Simulation summary

At the HSE level, a C atom (bonded to 3 C at 1.52 to 1.53 Å; 1.0 Å from the defect's centre; 1.2 Å into the 4H-SiC from the interface at the Si face (0001) of 4H-SiC) at a regular C-C bond with added F (charge +1; 0.2 Å into the 4H-SiC from the interface at the Si face (0001) of 4H-SiC) in a stack of model 4 of the polar SiO2/4H-SiC interfaces (remark: one small model of the interface; the passivant doesn't stay bonded at the defect; a bond of the stack has broken; the named bond stays whole, and another breaks) shows a q_IAO(C) in the ground state of 0.26 e.